Crystal; Space group; Method; Result
cubic CaZrIr4; F-43m; r2SCAN; electronic density of states at the Fermi level N(E_F) 0.43 per eV per atom
tetragonal Sc5CoPd4; P4/mmm; r2SCAN; "CIE L* 69; CIE a* 9; CIELAB b* 7; CIELAB chroma C* 12"
orthorhombic GdCoC2; Amm2; r2SCAN; "G 98.1 GPa; Young's modulus E 248 GPa; ν 0.26; ρ_calc 8.15 g/cm3; modulus of hydrostatic compression 166 GPa; Ranganathan–Ostoja-Starzewski anisotropy index 0.44"
Pu2OBr8; Immm; HSE06; computed band-gap energy 1.14 eV